| compound | method | remark | result |
|---|---|---|---|
| P63/mmc Ru(0001) on Pnnm PtO2(110) | r2SCAN+rVV10 | this method failed a lab check: work of separation | W_sep 3.27 J m⁻² |
| MgH₂(110) (P4₂/mnm)/LuNiSb(110) (F4̄3m) stack | r2SCAN+rVV10 with HSE06 band edges | - | VBO (MgH₂ relative to LuNiSb) -3.62 eV; CBO (MgH₂ relative to LuNiSb) 0.92 eV |
| KNb₀.₂₅Ta₀.₇₅O₃/Sr₀.₅Ba₀.₅GeO₃ heterojunction, strained to SrTiO₃ (001) | a dielectric-dependent hybrid + SOC | - | VBO (KNb0.25Ta0.75O3 relative to Sr0.5Ba0.5GeO3) -0.550 eV; calculated band gap of KNb0.25Ta0.75O3 3.551 eV; calculated band gap of Sr0.5Ba0.5GeO3 1.416 eV |
| YN(100) (Fm3̄m)/Ca₂ZnN₂(001) (I4/mmm) | r2SCAN+rVV10 | - | W_sep 2.40 J m⁻²; d_min (film–substrate) 2.36 angstrom; interface dipole 1.90 eV |
| Ba₂ZnSb₂(010) (Ibam)/Rb₂CaH₄(001) (I4/mmm) | r2SCAN+rVV10 | - | W_sep 0.28 J m⁻²; d_min (film–substrate) 2.94 angstrom; interface dipole 0.86 eV |
| AgIn₅Se₈(001) (P4̄2m)/KErS₂(101̄4) (R3̄m) | r2SCAN+rVV10 | - | W_sep 0.47 J m⁻²; d_min (film–substrate) 2.55 angstrom; interface dipole 0.56 eV |
| crystalline TaWN₂ on top of a-HfSiO₄ | r2SCAN with HSE06 band edges | a learned potential made the glass; doubtful | p-type Schottky barrier height 3.996 eV |
| Pb(111)/NbC(001) interface | r2SCAN+rVV10 | - | W_sep 1.02 J m⁻²; W_adh (upper limit 2 × metal surface energy) 0.93 J m⁻²; Young–Dupré contact angle 0 deg; film–substrate separation 2.74 angstrom |
| Cu(111)/KCl(001) interface | r2SCAN+rVV10 | - | film–substrate separation 2.90 angstrom |
| P63mc ZnS(10-10) [4H polytype] on R-3m KNdS2(0001) | r2SCAN+rVV10 with HSE06 band edges | 4f levels left out | VBO (ZnS relative to KNdS₂) -3.17 eV; CBO (ZnS relative to KNdS₂) -2.80 eV |
| ZnAl₂Se₄(001) (I4̄)/NaTmS₂(101̄4) (R3̄m) | r2SCAN+rVV10 | - | W_sep 0.73 J m⁻²; d_min (film–substrate) 2.36 angstrom; interface dipole 2.15 eV |
| InP₀.₅As₀.₅/InP heterojunction, strained to InP (001) | HSE06 + SOC | - | CBO (InP relative to InP0.5As0.5) 0.232 eV; VBO (InP0.5As0.5 relative to InP) 0.318 eV; calculated band gap of InP0.5As0.5 0.834 eV; calculated band gap of InP 1.384 eV |